GGA-PBEsol gives vacancy-compensated Ba-doped Pca2₁ Hf0.5Zr0.5O2, Ba on 3.12% of cation sites and vacancies on 1.56% of O sites (biaxially strained (+3%) (001) film, one Zr16Hf15BaO63 special quasi-random supercell, monodomain state, direction 1 the long axis and direction 3 the polar axis, with P measured from fluorite) (remark: not checked against measurements) an elastic constant C11 of 55 GPa, an elastic constant C22 of 280 GPa, an elastic constant C33 of 289 GPa, an elastic constant C23 of 72 GPa, an elastic constant C13 of 5 GPa and an elastic constant C12 of -22 GPa. transition-state theory on RPBE//r²SCAN+rVV10 predicts that the reaction SiHCl3(g) → SiCl3* + H* (dissociative adsorption) at the two atoms of one dimer (bare Ge and bare Ge) on otherwise H-covered Ge(001) with a (2×1) reconstruction (A = 2.56 nm² per surface cell) (remark: r2SCAN+rVV10 missed its lab check on barriers) has a log10 of the rate of crossing the barrier in s⁻¹ (from the gas at 1 Torr, per free site, 300 °C) of -7.0, a log10 of the rate of crossing the barrier in s⁻¹ (from the gas at 1 Torr, per free site, 400 °C) of -5.8 and a log10 of the rate of crossing the barrier in s⁻¹ (from the gas at 1 Torr, per free site, 500 °C) of -4.9. transition-state theory on ωB97M-V//r²SCAN+rVV10 gives the reaction Mo(CO)6 → Mo(CO)5* + CO at a full inhibitor layer of hexafluoroacetylacetone (enol) (bound by Hhfac + NH2* → C5HO2F6* + NH3; 1.7 per nm²), less one molecule per cell, on amorphous Si3N4 with 4.3 NH2 and 4.3 NH per nm² (1.16 nm² cell, gas at 10 Pa) (remark: not checked against measurements; its edge-sharing tetrahedra may be unusually reactive; one patch of a glass that a learned potential made; the slab has a lower form; with estimated vibrations) a log10 of the net rate per site in s⁻¹, ignoring competing reactions (150 °C) of -10.6, a log10 of the net rate per site in s⁻¹, ignoring competing reactions (250 °C) of -8.6 and a log10 of the net rate per site in s⁻¹, ignoring competing reactions (350 °C) of -7.3. PBE0-D3(BJ)//ωB97X-D3(BJ) predicts that the gas-phase dissociative ionization e⁻ + GeF(NH2)3 → Ge(NH2)3⁺ + F + 2 e⁻ (remark: not checked against measurements) has a thermochemical threshold energy at 0 K of 11.50 eV. r²SCAN gives a molecule of N2 occupying an interstice of the amorphous Ga2O3 network (EF = E_CBM, with respect to N2(g), site bordering a void, geometry at charge 0: N2 molecule, both N atoms without metal bonds) (remark: a learned potential made the glass; not checked against measurements; without dispersion; one site in one model) a formation energy (charge 0) of 0.48 eV. CCSD(T)//ωB97X-D3(BJ) predicts that the gas-phase dissociative ionization e⁻ + InMe(vinyl) → InMe + C2H3⁺ + 2 e⁻ (remark: not checked against measurements) has a thermochemical threshold energy at 0 K of 10.02 eV. r²SCAN+rVV10 gives a Cl atom (in Cl3Hf; bonded to Hf, and to Zn of the surface) of reacted HfCl4 (split into Cl3Hf (on F, O and Zn) and Cl (on Zn)) on fluorinated wurtzite ZnO(10-10), with 11.9 F per nm² (coverage = 0.75/nm2) (remark: the surface is metastable, as it has a lower form; other products may be lower) a bond length Cl-Hf of 2.43 Å, a bond length Cl-Zn (to the surface) of 2.45 Å and a height above the adsorbate-free surface's top heavy atom of 0.2 Å. ωB97M-V//ωB97X-D3(BJ) predicts that the gas-phase dissociation InH3⁺ (in loosely held pieces) → InH2 + H⁺ (remark: not checked against measurements) has a dissociation energy at 0 K of 6.86 eV. transition-state theory on r²SCAN+rVV10 predicts that the reaction HfCp(NMe2)3 → Hf(C5H5)(NMe2)2* + NMe2* (HfCp(NMe2)3 = (cyclopentadienyl)tris(dimethylamido)hafnium) at a full inhibitor layer of 1-octanethiol (bound by OctSH → C8H17S* + ½ H2; 6.1 per nm²), less one molecule per cell, on bare Cu(111) (1.48 nm² cell, gas at 10 Pa) (remark: not checked against measurements; a lower path may exist; a surface atom is drawn up, over an unknown barrier; an inhibitor lifts off the surface, over an unknown barrier; from a constrained structure, not a true saddle; includes a rearrangement of the surface; the inhibitors move aside, over an unknown barrier; with estimated vibrations) has a log10 of the prefactor of the reaction from the adsorbed state in s⁻¹ (250 °C) of 9.8 and a log10 of the rate constant of the reaction from the adsorbed state in s⁻¹ (250 °C) of -57.0. r²SCAN+rVV10 predicts that an F atom (bonded to C; F-C 1.34 Å; one of 2 alike) of intact adsorbed hexafluoroacetylacetone (enol) on bare C54-TiSi2(001) (coverage 0.64 per nm²) (remark: the thin slab distorts; the surface is metastable, as it has a lower form) has a height above the adsorbate-free surface's top heavy atom of 4.0 Å. LDA on r²SCAN+rVV10 geometries predicts that a shorted capacitor of tetragonal (P4mm) PbTiO3 (001) between V(001) electrodes (16 cation planes thick, ending in TiO2 below and PbO above, bcc V strained to fit the film, abrupt single-domain model, polarized away from the top interface) (remark: the same calculation in HSE06 missed its lab check; the electrode is strained by up to 7.9%; sensitive to the k-mesh; carriers spilled into the film in r2SCAN+rVV10, so barriers and fields reflect a pinned band edge, not the interface) has an electron barrier (interface that the polarization points away from) of -0.01 eV, an electron barrier (interface that the polarization points toward) of -0.33 eV, a hole barrier (interface that the polarization points away from) of 1.61 eV and a hole barrier (interface that the polarization points toward) of 1.93 eV. B2GP-PLYP-D3(BJ)//ωB97X-D3(BJ) gives gaseous SnF(dmamp) (name: (1-dimethylamino-2-methyl-2-propoxo)fluorotin) (remark: not checked against measurements) a vertical ionization energy of 8.71 eV, an adiabatic ionization energy of 8.28 eV, an adiabatic electron affinity (the anion is rearranged) of 0.09 eV and an anion vertical detachment energy (the anion is rearranged) of 1.08 eV. r²SCAN+rVV10 predicts that an antiparallel vdW heterojunction of 1L PtSe2 on 1L ZrS2 during interlayer slip from AbC-AcB to AbC-BaC (registry given bottom first, anions in caps, strained to a shared lattice constant a) (remark: not checked against measurements) has a sliding barrier (out of AbC AcB stacking) of 22.63 meV per unit cell, a sliding barrier per area (out of AbC AcB stacking) of 1.928 meV/Å², a sliding barrier (out of AbC BaC stacking) of 6.90 meV per unit cell and a peak interlayer shear stress (out of AbC AcB stacking) of 384 MPa. r²SCAN+rVV10 predicts that Hf0.25Zr0.75O2 in the tetragonal P42/nmc structure with Gd replacing 12.5% of the cations, charge-balanced by vacancies on 3.12% of the O sites (zero pressure, one Zr21Hf7Gd4O62 SQS) (remark: not checked against measurements; the tetragonal cell is distorted, and is tetragonal only on average) has a Hill bulk modulus of 191 GPa and a Hill shear modulus of 54 GPa. r²SCAN predicts that an O atom (neighbours Ga at 1.83 Å (which has 4 O), Ga at 1.88 Å (4 O), Ga at 1.92 Å (5 O); 2.4 Å from the defect) at an O vacancy (charge 0; the missing O was bonded to 2 In and 2 Ga; nearest metals In at 1.9 Å, Ga at 2.2 Å, In at 2.3 Å, Ga at 2.4 Å and In at 2.9 Å) in amorphous phase of In-Ga-Zn-O with 3:2:1 cation stoichiometry (remark: not checked against measurements; a learned potential made the glass; with the core hole its sign may differ) has an initial-state O 1s binding-energy shift (relative to its element's mean in the defect-free film) of 0.58 eV and an initial-state O 1s binding-energy shift (relative to the same atom without the defect) of 0.36 eV. HSE predicts that interstitial Na in zinc-blende ZnSe (space group F-43m) (with the pure elements as reservoirs) (remark: a lower state may be missing; not checked against measurements) has a formation energy with Fermi level in mid gap of -0.04 eV, a most stable charge with Fermi level in mid gap of 1 e and a formation energy with Fermi level at valence band top (charge +1) of -1.25 eV.